| Compound | Theory | Remark | Result |
|---|---|---|---|
| ScSi on Si(001), with segregated N | r²SCAN with HSE06 band edges | this method failed its lab check | barrier height Φ_Bn 0.30 eV; barrier height Φ_Bp 0.82 eV |
| Ta2B on BP(001) | r²SCAN with HSE06 band edges | this method failed its lab check | barrier height Φ_Bn 1.02 eV; barrier height Φ_Bp 0.93 eV |
| LaPt₅/AlGaN₂(10-10) | r²SCAN with HSE06 band edges | this method failed its lab check | barrier height Φ_Bn 2.36 eV; barrier height Φ_Bp 1.83 eV |
| cubic LaMg(111)/rhombohedral ZnSnF₆(01-12) | r²SCAN+rVV10 with HSE06 band edges | this method failed a lab check: a barrier's change between two metals on one substrate | barrier height Φ_Bn -0.03 eV; barrier height Φ_Bp 6.35 eV |
| monoclinic MoO₂(010)/tetragonal MgF₂(101) | r²SCAN+rVV10 with HSE06 band edges | this method failed a lab check: a barrier's change between two metals on one substrate | barrier height Φ_Bn 3.93 eV; barrier height Φ_Bp 5.70 eV |
| Ti2AlN on 6H-SiC(000-1) | r²SCAN with HSE06 band edges | this method failed its lab check | barrier height Φ_Bn -0.03 eV; barrier height Φ_Bp 2.94 eV |
| Er/InAlP₂(110) | r²SCAN with HSE06 band edges | this method failed a lab check: a barrier's change between two contacts on one III–V crystal; this method failed a lab check: a barrier's change between two nitrides or other such compounds on Si or Ge; 4f levels left out | barrier height Φ_Bn 1.04 eV; barrier height Φ_Bp 1.20 eV |
| P63/mmc C(0001) on Fm-3m TbN(100) | r²SCAN+rVV10 with HSE06 band edges | this method failed a lab check: a barrier's change between two metals on one substrate; 4f levels left out | barrier height Φ_Bn 0.46 eV; barrier height Φ_Bp 0.27 eV |
| PdSn4 on CdZnTe2(001) | r²SCAN with HSE06 band edges | this method failed its lab check | barrier height Φ_Bn 0.73 eV; barrier height Φ_Bp 0.75 eV |
| VIr/SiGe(100) | r²SCAN with HSE06 band edges | this method failed its lab check | barrier height Φ_Bn 0.71 eV; barrier height Φ_Bp 0.33 eV |
| Pd(111)–MgGa₂O₄(001) (spinel structure) interface | r²SCAN+rVV10 with HSE06 band edges | - | barrier height Φ_Bn 2.11 eV |
| monolayer α-In2Se3 (tetrahedral In down) on NiTe2 | r²SCAN+rVV10 with HSE06 band edges | this method failed a lab check: a barrier's change between two contacts, against spectra | barrier height Φ_Bn 0.596 eV; barrier height Φ_Bp 0.942 eV |